DFT results

| compound | space group | case | method | remark | result |
|---|---|---|---|---|---|
| ordered Rb0.5K0.5Au | Amm2 | (010) face, 14.1 Å film | r2SCAN meta-GGA | - | mean distance to the closest neighbouring atom 3.074 angstrom; film thickness measured between the outermost atomic centers 11.87 angstrom; shortest interatomic distance 2.743 angstrom |
| intermetallic Pt8PdAl2 | C2/m | (001) face, 11.9 Å film | TM | - | vacuum work function 4.94 eV |
| Ti2V3Fe | R-3m | neutral Fe-on-V antisite, 24-atom cell | r2SCAN meta-GGA | - | electronic density of states near the Fermi level (within about 0.4 eV) 0.784 states/eV per atom |
| manganese niobium sulfide MnNb2S6 | C2/m | atomically thin sheet, 2 layers | r2SCAN+rVV10 | not the ground state | total magnetic moment per atom 0.32 μ_B/atom |
| yttrium copper arsenide Y2CuAs2 | - | (11-20) surface slab, about 8 Å thick (on the ordered crystal's own axes) | DFT (PBEsol) | - | vacuum work function 3.68 eV |
| platinum nickel silicide PtNi2Si3 | R3m | (11-20) face, 7.4 Å film | SevenNet-l3i5 (machine-learned potential) | doubtful: the cells may differ in a second way, such as a distortion that only some of them made, so their differences needn't come from the stated change | surface energy per unit area 1.34 J/m2 |
| Ba2YMoO6 | Fm-3m | Co substituting for Y, 1 in 4 | r2SCAN meta-GGA | - | electronic density of states near the Fermi level (within about 0.4 eV) 0.213 states/eV per atom; cell spin magnetic moment 0.004 μ_B; maximum atom-resolved spin moment 2.341 μ_B |
| CaRh2GeP | I4mm | - | OFR2 | - | electronic density of states near the Fermi level (within about 0.4 eV) 0.497 states/eV per atom |